Computed values

Calculations on monoclinic Cr5CsS8 (space group C2/m, #12) with DFT (PBEsol) (remark: not the ground state) yield a maximum local spin moment of 2.767 Bohr magnetons.

With r2SCAN+rVV10, we obtain for the (010) surface of K2AuCoO4 (space group Amm2) (4.4 Å film) a maximum local spin moment of 1.615 Bohr magnetons.

With DFT (r2SCAN), we obtain for Ru(Ti) in β-aluminium titanate (space group Cmcm, #63) (doped with 16.7% ruthenium) (remark: doubtful: two programs disagree under PBEsol) a maximum local spin moment of 1.238 Bohr magnetons.

With DFT (LDA), we obtain for monoclinic CuC4N2H4Cl2 (space group C2/m, #12) a maximum local spin moment of 0.468 Bohr magnetons.